Simulation summary

Calculations on ZrTiC2 (R-3m) with DFT (LDA) yield a calculated bandgap energy of 0.00 eV.

With DFT-HSE06, we obtain for Ca2O5Sc2 (#55) a calculated bandgap energy of 4.97 eV.

With r²SCAN+rVV10, we obtain for (NH4)2Cd(NH3)2(C2O4)Cl2 (P-1) a calculated bandgap energy of 3.73 eV.

With DFT-HSE06, we obtain for tetraarsenic trisulfide (As4S3) (#11) a calculated bandgap energy of 2.85 eV.